- Ca<sub>2</sub>Mg<sub>2</sub>As<sub>3</sub> (space group C2/m, #12): DFT (r2SCAN) calculated E<sub>g</sub> 0.74 eV
- Ta2WMo6 (space group C2/m): DFT (r2SCAN) average QTAIM charge of Ta 0.58 e, average QTAIM charge of W -0.37 e, average QTAIM charge of Mo -0.13 e
- BaAuInAl<sub>2</sub> (space group I4mm, #107): DFT (r2SCAN) bandwidth of hyperbolic dispersion 0.00 eV, mean ε2 over 800–2500 nm (interband only, no Drude term) 24
- Ba3Ta2N5F2 (space group I4/mmm): DFT (r2SCAN) wavelength at the reflectance minimum 410 nm, R at the reflectance dip 21 %